free-standing (001) slab of polar orthorhombic (Pca21) ZrO2 with 6 cation layers, polar along c, each face with 1 NH in place of 1 O per 27 Å² surface cell, polarity labels refer to the as-cut slab; r2SCAN+rVV10 (remark: not checked against measurements; the film left that phase as it relaxed, and what it became depends on the search); average metal–oxygen bond distance for O bonded to 4 cations at the positively poled surface 2.24 Å; mean Bader partial charge on oxygen atoms bridging 4 cations at the face toward which the polarization points -1.38 e
a free-standing (101) film of 5 cation layers cut from tetragonal (P42/nmc) HfO2, indexed on a 3.6 × 3.6 × 5.2 Å cell, with 1 × (O replaced by 2 F) on each face per 45 Å² cell; r2SCAN+rVV10 (remark: not checked against measurements; it may have no barrier to the lower form; only metastable); mean cation–O bond length for 4-coordinate O at the surface 2.20 Å; average Bader charge of surface O_4c -1.34 e